HfB2, (10-11) film, about 15 Å thick by N12 -> DOS within ~0.2 eV of EF 0.185 states/eV per atom
KFeAs (P4/nmm, no. 129) by GGA-PBEsol -> DOS within ~0.2 eV of EF 0.853 states/eV per atom, spin polarisation in the vicinity of the Fermi level -17.43 %, maximum spin magnetic moment on a single atom 0.171 Bohr magnetons, Hill shear modulus 9.11 GPa, VRH-averaged elastic modulus E 22.84 GPa, elastic constant C11 51.14 GPa
ScSbTe (Pnma, no. 62), (010) slab, slab thickness = 4.0 Å by GGA-PBEsol -> DOS within ~0.2 eV of EF 1.072 states/eV per atom
Pt₃In₈Ga (Pm3̄m, no. 221), (111) slab, slab thickness = 11.1 Å by r2SCAN+SOC (remark: doubtful) -> DOS within ~0.2 eV of EF 0.415 states/eV per atom
ScZrN₂ (R3̄m, no. 166) by BEEF-vdW -> DOS within ~0.2 eV of EF 0.253 states/eV per atom, average Fermi velocity 7.820 10⁵ m/s
RuPt₄Pd (P4/mmm, no. 123) by GGA-PBEsol -> DOS within ~0.2 eV of EF 1.368 states/eV per atom, Hill shear modulus 104.1 GPa, VRH-averaged elastic modulus E 278.1 GPa, elastic constant C11 449.6 GPa, elastic constant C12 182.7 GPa, elastic constant C13 224.3 GPa
AlB2-type YB₂ (P6/mmm, no. 191), (101̄1) slab, slab thickness = 20.5 Å by DFT-LDA -> DOS within ~0.2 eV of EF 0.334 states/eV per atom
LaPt₃Al₂ (Cmcm, no. 63), (110) slab, slab thickness = 19.0 Å by HSE -> DOS within ~0.2 eV of EF 0.390 states/eV per atom
Zr₃N₂ (R3̄c, no. 167), (0001) slab, slab thickness = 5.2 Å by GGA-PBEsol -> DOS within ~0.2 eV of EF 1.076 states/eV per atom
ZrTaSi (I4/mmm), (001) surface, 7.3 Å film by HSE (remark: doubtful) -> DOS within ~0.2 eV of EF 0.444 states/eV per atom
YNiAl₃ (Pnma, no. 62), (010) slab, slab thickness = 4.0 Å by r²SCAN -> DOS within ~0.2 eV of EF 0.887 states/eV per atom
Sr₃Au₄Cu₂ (C2/m, no. 12), (001) slab, slab thickness = 8.4 Å by optB88-vdW (remark: doubtful) -> DOS within ~0.2 eV of EF 0.364 states/eV per atom
Y3PdZn3Ge2 (P-62m), (10-10) surface, 11.8 Å film by GGA-PBEsol -> DOS within ~0.2 eV of EF 0.538 states/eV per atom
Co₃Zn (R3̄m, no. 166) by HSEsol -> DOS within ~0.2 eV of EF 0.368 states/eV per atom, spin polarisation in the vicinity of the Fermi level -42.50 %, maximum spin magnetic moment on a single atom 2.004 Bohr magnetons
Sc5Se4S (I4/m), (100) surface, 8.5 Å film by GGA-PBEsol -> DOS within ~0.2 eV of EF 0.645 states/eV per atom
CrCo₅ (Cm, no. 8) by GGA-PBEsol (remark: doubtful) -> DOS within ~0.2 eV of EF 1.162 states/eV per atom, spin polarisation in the vicinity of the Fermi level -9.99 %, maximum spin magnetic moment on a single atom 1.210 Bohr magnetons
Mo₂C (R3̄m, no. 166) by HSE -> DOS within ~0.2 eV of EF 0.407 states/eV per atom, average Fermi velocity 6.705 10⁵ m/s
Sr2Pt2Pd2P3 (I-4m2), (100) surface, 4.2 Å film by HSE -> DOS within ~0.2 eV of EF 0.486 states/eV per atom
BaAu2GaAl (P4/nmm), (100) surface, 9.2 Å film by GGA-PBEsol -> DOS within ~0.2 eV of EF 0.688 states/eV per atom
SbSe₂ (R3̄m, no. 166) by r2SCAN+rVV10 -> DOS within ~0.2 eV of EF 0.615 states/eV per atom
SrNiCu₂Ga₄ (R3̄m, no. 166), (101̄0) slab, slab thickness = 4.7 Å by BEEF-vdW (remark: doubtful) -> DOS within ~0.2 eV of EF 0.404 states/eV per atom
Sr2P (R-3m), (10-11) surface, 11.2 Å film by MS-B86bl -> DOS within ~0.2 eV of EF 0.444 states/eV per atom
MgIn₆Sn₂ (P3̄m1, no. 164), (112̄0) slab, slab thickness = 7.8 Å by GGA-PBEsol (remark: doubtful) -> DOS within ~0.2 eV of EF 0.407 states/eV per atom
CsCl-type ScPt by r²SCAN -> DOS within ~0.2 eV of EF 0.521 states/eV per atom, average Fermi velocity 8.398 10⁵ m/s
body-centered cubic V by r2SCAN-L -> DOS within ~0.2 eV of EF 1.793 states/eV per atom, average Fermi velocity 3.888 10⁵ m/s
SrAu2Zn2 (I4/mmm), (100) surface, 8.4 Å film by r²SCAN (remark: doubtful) -> DOS within ~0.2 eV of EF 0.401 states/eV per atom
TiMoN₂ (P3̄m1, no. 164), (101̄0) slab, slab thickness = 4.9 Å by r²SCAN -> DOS within ~0.2 eV of EF 0.500 states/eV per atom
Sc₂ZrAl₆ (P6/mmm, no. 191), (101̄0) slab, slab thickness = 6.6 Å by r²SCAN -> DOS within ~0.2 eV of EF 0.543 states/eV per atom
Y₂IrIn (P4/mmm, no. 123), (110) slab, slab thickness = 7.3 Å by BEEF-vdW -> DOS within ~0.2 eV of EF 0.833 states/eV per atom
beta-FeB (Pnma), (001) surface, 4.0 Å film by r²SCAN -> DOS within ~0.2 eV of EF 0.332 states/eV per atom, spin polarisation in the vicinity of the Fermi level -25.28 %, maximum spin magnetic moment on a single atom 2.629 Bohr magnetons
Ta₃NbV (C2/m, no. 12), (010) slab, slab thickness = 9.1 Å by r²SCAN -> DOS within ~0.2 eV of EF 1.384 states/eV per atom
LaPd2GeSb (P4/nmm), (110) surface, 8.9 Å film by HSE12 -> DOS within ~0.2 eV of EF 0.394 states/eV per atom